Calculated properties

Mg4SiGeO8 [#156] by PBEsol → speed of sound (longitudinal, polycrystalline) 7.489 km s⁻¹, S-wave velocity of the polycrystalline material 4.237 km s⁻¹, elastic-constant Debye temperature T_D 635.4 K